cubic Tl₂LiYI₆ [Fm-3m, #225] by WC (remark: doubtful) -> electron effective mass 0.38 electron masses
tetragonal K₂SeI₄ [I4/mmm, #139] by WC -> electron effective mass 0.48 electron masses
triclinic BiAsTa₂O₈ [P-1, #2] by DFT (PBEsol) -> electron effective mass 1.38 electron masses
Ba2Y2O5 [C2/m] by EV93 -> electron effective mass 0.73 electron masses